DFT results

Formula; Space group; Case; Method; Remark; Result
Re on W's site beside a vacancy of Se in free-standing monolayer 2H-WSe2; -; -; HSE; such values missed their lab check; "E(+/0) - E_VBM 0.42 eV; E_CBM - E(+/0) 1.65 eV; CTL (+1/0) w.r.t. vacuum -5.05 eV; E(0/-) - E_VBM 1.56 eV; E_CBM - E(0/-) 0.52 eV; CTL (0/-1) w.r.t. vacuum -3.92 eV"
zinc-blende ZnSe; -; C at an interstitial site; DD-RSH-CAM; "a lower state may be missing; this method missed its lab check"; "E(3+/2+) - E_VBM 0.32 eV; E_CBM - E(3+/2+) 2.76 eV; E(2+/+) - E_VBM 0.75 eV; E_CBM - E(2+/+) 2.33 eV; E(+/0) - E_VBM 1.26 eV; E_CBM - E(+/0) 1.82 eV"
ferroelectric orthorhombic ZrO2; -; Cu replacing Zr; G0W0 from r²SCAN + r²SCAN relaxation energies; "less sure for a partly filled d or f shell; the carriers may be the host's own; a charge may not be stable; the host's gap may be too narrow; not converged with the cell's size; not checked against measurements"; E(4+/3+) - E_VBM 0.25 eV
zinc-blende SiGe; F-43m; interstitial B, an ordered alloy, net spin 1 μB at charge 0 and 0 μB at charge -1, in a metastable form at charge 0; HSE; one charge is never the lowest (negative U); "E(0/-) - E_VBM 0.47 eV; E_CBM - E(0/-) 0.62 eV"
rutile MgF2; P4_2/mnm, No. 136; O replacing F; DD-RSH-CAM; "the carriers may be the host's own; a charge may not be stable; the host's gap may be too wide; this method missed its lab check"; "E(+/0) - E_VBM 4.95 eV; E_CBM - E(+/0) 9.26 eV"
diamond cubic Si; Fd-3m; Sn on Si's site next to interstitial H, net spin 0 μB at charge +1 and 1 μB at charge 0, in a metastable form at charge 0; DD-r²SCAN; one charge is never the lowest (negative U); "E(+/0) - E_VBM 1.01 eV; E_CBM - E(+/0) 0.14 eV"
Bi adatom on a freestanding 2H-MoS2 monolayer; -; -; r²SCAN+rVV10; "the carrier is lower when delocalised; such values missed their lab check"; "E(0/-) - E_VBM 2.26 eV; E_CBM - E(0/-) -0.49 eV; CTL (0/-1) w.r.t. vacuum -3.90 eV"
GeSi3; P-4m2; Ta on Si's site, an ordered alloy, on the 2g site with 2 Si + 2 Ge neighbours at a mean 2.38 Å; r²SCAN with HSE06 band edges; "spin-orbit coupling matters here, and is left out; less sure for a partly filled d or f shell; this method missed its lab check"; "E(+/0) - E_VBM 0.36 eV; E_CBM - E(+/0) 0.57 eV; E(0/-) - E_VBM 0.70 eV; E_CBM - E(0/-) 0.22 eV"
alpha-quartz SiO2; P3221; B on Si's site next to C on Si's site, in its lowest form at each charge; r²SCAN; "the pair may not be bound; its two charges lie on unlike sites or axes; not checked against measurements"; "E(0/-) - E_VBM 2.30 eV; pressure coefficient of the energy separation from the VBM up to the (0/-1) level -206 meV/GPa; ∂(E_CBM − ε(0/-1))/∂P 299 meV/GPa"
F adatom defect in free-standing monolayer SnO; -; -; HSE; "one charge is never the lowest in HSE06 (negative U); such values missed their lab check"; "E(+/0) - E_VBM 1.98 eV; E_CBM - E(+/0) 2.02 eV; CTL (+1/0) w.r.t. vacuum -4.12 eV; E(0/-) - E_VBM 1.14 eV; E_CBM - E(0/-) 2.85 eV; CTL (0/-1) w.r.t. vacuum -4.96 eV"
rutile SnO2; -; La replacing Sn; r²SCAN with HSE06 band edges + a polaron self-interaction correction; "less sure for a partly filled d or f shell; the host's gap may be too narrow; this method missed its lab check"; "E(0/-) - E_VBM 0.95 eV; E_CBM - E(0/-) 1.90 eV"
Si2ON2; Cmc2_1, No. 36; Fe at an interstitial site; r²SCAN with HSE06 band edges; "a lower state may be missing; less sure for a partly filled d or f shell; an unsure finite-size correction; the host's gap may be too narrow"; "E(2+/+) - E_VBM 2.35 eV; E_CBM - E(2+/+) 4.26 eV; E(2-/3-) - E_VBM 6.01 eV; E_CBM - E(2-/3-) 0.61 eV"
ordered In0.75Al0.25As; P-43m, No. 215; F replacing As, ordered phase of the alloy; G0W0 from r²SCAN + r²SCAN+rVV10 relaxation energies; "spin-orbit coupling matters here, and is left out; not converged with the cell's size; not checked against measurements"; E(2+/0) - E_VBM 0.44 eV
(OH)_N in free-standing monolayer h-BN; -; -; HSE; such values missed their lab check; "E(2+/0) - E_VBM -0.12 eV; CTL (+2/0) w.r.t. vacuum -6.68 eV"
hawleyite (CdS); -; P at an interstitial site; r²SCAN with HSE06 band edges; "a lower state may be missing; an unsure finite-size correction; a charge may not be stable"; "E(3+/2+) - E_VBM 0.64 eV; E_CBM - E(3+/2+) 1.46 eV"
β-Si3N4; -; Si self-interstitial, net magnetization 0 μB (q = +2), 1 μB (q = +1); DD-r²SCAN; -; "E(2+/+) - E_VBM 2.70 eV; E_CBM - E(2+/+) 4.25 eV"
4H-SiC; P63mc; Pd on Si's site, on the 2b site with 4 C neighbours at a mean 1.89 Å; DD-RSH-CAM; less sure for a partly filled d or f shell; "E(2+/+) - E_VBM 0.51 eV; E_CBM - E(2+/+) 2.82 eV; E(+/0) - E_VBM 1.08 eV; E_CBM - E(+/0) 2.26 eV; E(0/-) - E_VBM 1.60 eV; E_CBM - E(0/-) 1.74 eV"
baddeleyite-type HfO2; -; Tc replacing Hf, net magnetization 1 μB (q = -4), 0 μB (q = -5); DD-r²SCAN; one charge is never the lowest (negative U); "E(4-/5-) - E_VBM 5.66 eV; E_CBM - E(4-/5-) 0.92 eV"
alpha-Al2O3; -; Cr at an interstitial site; r²SCAN with HSE06 band edges; "a lower state may be missing; the guest may have taken a host atom's site; less sure for a partly filled d or f shell; an unsure finite-size correction; the carriers may be the host's own; a charge may not be stable; the host's gap may be too narrow"; "E(4+/3+) - E_VBM 0.86 eV; E_CBM - E(4+/3+) 7.25 eV"
hafnon (HfSiO4); -; vacancy on the Hf sublattice, ground-state configuration in each charge state; DD-r²SCAN; not checked against measurements; "E(0/2-) - E_VBM 2.42 eV; pressure coefficient of the energy separation from the VBM up to the (0/-2) level 13 meV/GPa; ∂(E_CBM − ε(0/-2))/∂P 11 meV/GPa"
vacancy of Sn beside a vacancy of S in free-standing monolayer 1T-SnS2; -; -; rev-vdW-DF2; "one charge is never the lowest in HSE06 (negative U); an unsure charge correction; such values missed their lab check"; "E(-/2-) - E_VBM 1.82 eV; E_CBM - E(-/2-) -0.34 eV; CTL (-1/-2) w.r.t. vacuum -5.12 eV"
α-BeO; -; S replacing O; DD-RSH-CAM; the host's gap may be too wide; "E(2+/0) - E_VBM 2.94 eV; E_CBM - E(2+/0) 8.73 eV; E(0/2-) - E_VBM 10.43 eV; E_CBM - E(0/2-) 1.24 eV"
ordered Hf0.5Zr0.5O2; P2_1, No. 4; Ge replacing Zr, ordered phase of the alloy; r²SCAN with HSE06 band edges + a polaron self-interaction correction; "a charge may not be stable; the host's gap may be too narrow; the carriers probably lie mostly on the host's atoms"; "E(+/0) - E_VBM 0.86 eV; E_CBM - E(+/0) 4.85 eV"
an adatom of Al on free-standing monolayer 1T-PtSe2; -; -; r²SCAN+rVV10; "depends on the cell's size; the carrier is lower when delocalised; the same atoms are lower as another defect; such values missed their lab check"; "E(0/-) - E_VBM 1.79 eV; E_CBM - E(0/-) -0.22 eV; CTL (0/-1) w.r.t. vacuum -4.16 eV"